DFT results

r2SCAN predicts that trigonal CSiSn$_2$ (space group P3m1, No. 156) (+1% strain applied along the [0001] axis) has a volume per atom of 22 A^3/atom. PBEsol gives tetragonal FNZn$_2$ (space group I4$_1$/amd, No. 141) a volume per atom of 11 A^3/atom. LAK predicts that Heusler InMgPd$_2$ has an enthalpy of formation of -0.6 eV atom⁻¹. r2SCAN+rVV10 gives monoclinic GeO$_6$Pt$_2$ (space group C2/m, No. 12) a mean interatomic distance between platinum and its 6 nearest neighbouring atoms of 2.017 Å. PET-OMAD-S (machine-learned potential) gives monoclinic MoSi$_4$V (space group C2/m, No. 12) a min. optical phonon freq. at Γ (imag. as negative) of 222.4 1/cm. mBJ predicts that Pb3Hf2SnO9 (space group P3m1) has a calculated band-gap energy of 4.2 eV. r2SCAN+rVV10 predicts that TiTaCo2Si2 (space group Amm2) has a volume per atom of 13 A^3/atom. PBEsol gives rhombohedral CuF$_2$Na (space group R$\bar{3}$m, No. 166) a volume per atom of 14 A^3/atom. BEEF-vdW predicts that trigonal OsPt$_2$ (space group P$\bar{3}$m1, No. 164) has a volume per atom of 15 A^3/atom. optB88-vdW predicts that tetragonal FeGa$_2$S$_4$ (space group P$\bar{4}$2m, No. 111) (in the unit cell of FeGa$_2$Se$_4$) has an electronic DOS in a window of about ±0.2 eV centered on the Fermi energy of 0.317 states/eV per atom, a spin polarisation in the vicinity of the Fermi level of -100 % and a largest local spin magnetic moment μ$_{spin}$ of 3.294 Bohr magnetons. PBEsol+U predicts that tetragonal Al$_2$Se$_4$Zn (space group P$\bar{4}$2m, No. 111) (ε = +1.5% along [110], all other strain components zero) has a min. optical phonon freq. at Γ (imag. as negative) of 81.56 1/cm, an ε$_∞$ (isotropic average) of 6.560 and a polarization-averaged long-wavelength refractive index of 2.561. rVV10 predicts that triclinic Al$_2$Br$_2$SSe (space group P$\bar{1}$, No. 2) (remark: doubtful: it relaxed to a cell whose proportions differ from the given one's by over 8%) has an enthalpy of formation of -1.2 eV atom⁻¹. r2SCAN predicts that NaLi2S9 (space group Imm2) has a calculated band-gap energy of 0.0 eV. HSE06 gives tetragonal GaNiTi$_2$ (space group P4/mmm, No. 123) (in the unit cell of Sc$_2$NiGa) a magnetic moment per atom of 0.7 μB per atom. optB86b-vdW gives Ti3WPd2 (space group Cmmm) an electronic DOS in a window of about ±0.2 eV centered on the Fermi energy of 0.975 states/eV per atom. r2SCAN predicts that trigonal Cl$_6$InRbSn (space group P312, No. 149) has a calculated band-gap energy of 3.1 eV. r2SCAN+SOC gives tetragonal GaRhTiZn (space group I$\bar{4}$m2, No. 119) a volume per atom of 14 A^3/atom. r2SCAN+D3(BJ) predicts that TiPtSSe3 (space group Pm) (remark: without LO-TO splitting) has a maximum zone-center phonon frequency (no LO-TO splitting) of 420 1/cm. r2SCAN gives tetragonal CoIr$_2$Ta (space group I$\bar{4}$m2, No. 119) a volume per atom of 14 A^3/atom. PBEsol predicts that tetragonal InO$_4$Sb (space group I$\bar{4}$, No. 82) (remark: doubtful: it relaxed to a cell whose proportions differ from the given one's by over 8%) has an enthalpy of formation of -1.2 eV atom⁻¹. PBEsol predicts that CaZn5As4 (space group P-3m1) has a min. optical phonon freq. at Γ (imag. as negative) of 27.85 1/cm. PBEsol predicts that trigonal Al$_2$C$_2$Sr (space group P$\bar{3}$m1, No. 164) (-1% (0001) biaxial strain) has a volume per atom of 14 A^3/atom. r2SCAN+D3(BJ)-ATM gives monoclinic Au$_2$HgS$_3$SiTe (space group Cm, No. 8) (remark: doubtful: it relaxed to a cell whose proportions differ from the given one's by over 8%) an electron effective mass of 0.40 m0. PBEsol predicts that hexagonal AlNTaTi (space group P$\bar{6}$m2, No. 187) has an electronic DOS in a window of about ±0.2 eV centered on the Fermi energy of 0.416 states/eV per atom, a Hill-averaged shear modulus G$_H$ of 116.8 GPa, a polycrystalline Young's modulus (Hill) of 290.7 GPa, a C11 of 323.8 GPa, a C12 of 124.7 GPa and a C13 of 118.2 GPa.